compound, symmetry, system, method, remark, result
Hf2RhZn3, P4mm, on the lattice of Hf2RhAu3, r²SCAN, -, average distance from each atom to its closest neighbor 2.764 Å; mean Zn-site bond distance (CN = 10) 2.881 Å
Cr, "Im-3m, #229", +2.25% shear strain between [001] and [110], r²SCAN, -, average distance from each atom to its closest neighbor 2.416 Å; shortest Cr–neighbor distance in the first coordination shell 2.416 Å; maximum distance from Cr to its first-shell neighbors 2.468 Å
VSn2, "P6422, #181", on the lattice of NbSn2, GGA-PBEsol, -, average distance from each atom to its closest neighbor 2.896 Å; mean V-site bond distance (CN = 10) 3.003 Å
LaAgAuGa2, "P4/nmm, #129", on the lattice of LaRhAuGa2, r²SCAN, -, average distance from each atom to its closest neighbor 2.686 Å; mean Ag-site bond distance (CN = 5) 2.544 Å
CIN, "P4/nmm, #129", on the lattice of CBrN, HSE06+D3, -, average distance from each atom to its closest neighbor 1.436 Å; mean radius of the first coordination shell around the iodine site 1.995 Å
TaMnIr2, "Pmmm, #47", "+1.5% biaxial strain in the (001) plane, other dimensions held", GGA-PBEsol, not the ground state, average distance from each atom to its closest neighbor 2.723 Å; shortest Mn–neighbor distance in the first coordination shell 2.723 Å; maximum distance from Mn to its first-shell neighbors 2.767 Å
Co4SiGe, "Pmn21, #31", on the lattice of Ru4SiGe, r²SCAN, -, average distance from each atom to its closest neighbor 2.417 Å; mean Co-site bond distance (CN = 13) 2.730 Å
BaCr2O5, Pmmn, "+4.5% uniaxial strain along [001], other dimensions held", HSE, -, average distance from each atom to its closest neighbor 1.857 Å; shortest O–neighbor distance in the first coordination shell 1.667 Å; maximum distance from O to its first-shell neighbors 2.005 Å
ZnAsP, "C2, #5", on the lattice of HgAsP, GGA-PBEsol, -, average distance from each atom to its closest neighbor 2.486 Å; mean Zn-site bond distance (CN = 7) 2.995 Å
Y3InS6, "Cmc21, #36", on the lattice of Bi3InS6, r²SCAN, -, average distance from each atom to its closest neighbor 2.622 Å; mean Y-site bond distance (CN = 7) 2.901 Å
Hg3Zn3Se4Te2, "P3m1, #156", "+3% biaxial strain in the (0001) plane, other dimensions held", r²SCAN, -, average distance from each atom to its closest neighbor 2.612 Å; shortest Te–neighbor distance in the first coordination shell 2.680 Å; maximum distance from Te to its first-shell neighbors 2.824 Å
WMo3Se3Te5, "P3m1, #156", "+3% biaxial strain in the (0001) plane, other dimensions held", rev-vdW-DF2, -, average distance from each atom to its closest neighbor 2.666 Å; shortest W–neighbor distance in the first coordination shell 2.741 Å; maximum distance from W to its first-shell neighbors 2.741 Å
BaCu2O2, I41/amd, on the lattice of SrCu2O2, r²SCAN, -, average distance from each atom to its closest neighbor 1.946 Å; mean Ba-site bond distance (CN = 6) 2.655 Å
Ni2PdAl, P4/mmm, on the lattice of PdPt2Al, GGA-PBEsol, -, average distance from each atom to its closest neighbor 2.724 Å; mean Ni-site bond distance (CN = 12) 2.732 Å
Ge3Si2C, "P3m1, #156", +1.5% shear strain between [11-20] and [0001], r²SCAN, -, average distance from each atom to its closest neighbor 2.192 Å; shortest C–neighbor distance in the first coordination shell 2.004 Å; maximum distance from C to its first-shell neighbors 2.207 Å
CsLiZnF6, "P-31c, #163", on the lattice of CsLiHgF6, r²SCAN, -, average distance from each atom to its closest neighbor 2.059 Å; mean Zn-site bond distance (CN = 6) 1.915 Å